Computed values

- the reaction CCHCO* → CHC* + CO* on Ir(100): harmonic transition-state theory on rev-vdW-DF2 (remark: this method missed its lab check on barriers) base-10 logarithm of the forward reaction rate constant in s⁻¹ at 200 °C 10.8, base-10 logarithm of the forward reaction rate constant in s⁻¹ at 300 °C 11.2, base-10 logarithm of the forward reaction rate constant in s⁻¹ at 400 °C 11.5, log₁₀(k_−1/s⁻¹), reverse step, per site with θ = 1 for each reacting adsorbate, T = 300 °C -0.9
- hexagonal AlN (P63mc) with C substituting for 6.25% of the Al atoms (3.0×10²¹ cm⁻³), periodic array of neutral dopants, at the undoped r2SCAN lattice, site symmetry m, no spin-orbit coupling: TASK on r²SCAN geometries (remark: not checked against measurements) mag. moment/dopant 1 μB, magnetisation projected onto the C atom 0.50 μB, magnetic moment on the ligands of C 0.05 μB
- amorphous In-Ga oxide (In:Ga = 3:1), In atom (bonded to 5 O; 3.89 Å from the defect) at an O vacancy (charge +2; the missing O was bonded to 2 In and 1 Ga; nearest metals Ga at 2.3 Å, In at 2.5 Å, In at 2.5 Å, Ga at 2.6 Å and In at 2.9 Å): LAK on r²SCAN geometries (remark: such values missed their lab check, which had only other elements; a learned potential made the glass) C_Q(¹¹⁵In) -61 MHz
- amorphous-phase In$_2$O$_3$, O atom (bonded to 4 In at 2.12 to 2.37 Å), defect-free, quenched sample 7: r²SCAN with semicore states (remark: such values missed their lab check; a learned potential made the glass) ¹⁷O QCC (C_Q) -1.87 MHz
- m-HfO$_2$(010) between Pt(111) electrodes, Si on Hf's site (3.2 Å into the monoclinic HfO2(010) from the electrode's outer plane; nearest its centre are Si at 0.0 Å, O at 1.7 Å and O at 1.7 Å) in a stack: PBEsol on r²SCAN geometries (remark: atoms' shifts narrowly missed their lab check; one small model of the interface; atoms move off their sites) change in O 1s binding energy on introducing the defect (initial-state model, single-atom value, 2nd highest among 3 kinds of site 3.5 Å from the defect centre) -0.03 eV, initial-state O 1s binding-energy shift caused by the defect (mean over 2 atoms 3.5 Å from the defect's centre, the highest in value of 3 sorts there) 0.12 eV, Hf 4f ΔBE due to the defect (initial state, single atom, r = 3.6 Å from the defect centre) 0.05 eV
- Sr/Si co-substituted wurtzite AlN with cation-site fractions of 4.17% Sr and 4.17% Si, stress-free, one quasi-random Al44Sr2Si2N48 cell, lowest unconstrained path found for polarization reversal in 48 formula units: HSE06 on r²SCAN+rVV10 geometries (remark: not checked against measurements) polarisation switching barrier 86.5 meV per formula unit
- the aqueous cleavage of the Si-O bond of SiF3-OSn(OH)3 (a cluster model of a silicate of Sn) by water, 3 further explicit waters, in pure water, associative path: ωB97M-V/SMD//B3LYP-D4 (remark: this method missed its lab check; no saddle was found, so a constrained structure stands in for it; includes the metal's uptake of water; the metal may hold too few waters; forms with a further bridge, which can be much lower, were left out) electronic energy of the fourth saddle point (Si–O dissociation step) relative to the separated-reactant asymptote -76.0 kJ/mol
- hexagonal lanthana, fluorine–vacancy complex ($\mathrm{F_{O}}$–$\mathrm{Vac_{O}}$), charge -2, spin 3/2, on the O site with 6 La at a mean 2.73 Å and the O site with 4 La at a mean 2.39 Å, about Cs symmetry, nucleus: O with 4 La at 2.35 to 2.46 Å, 5.98 Å from the atom with the most spin: PBEsol on HSE06 geometries (remark: the ground state is unsure) a$_{iso}$(¹⁷O) -1.87 MHz, ¹⁷O anisotropic HFCC A$_{aniso}$ (A∥ = A$_{iso}$ + 2A_aniso) -0.17 MHz, electric quadrupole interaction constant eQV_zz/h of O-17 -0.53 MHz, net spin within the atom's Voronoi cell 0.006 electrons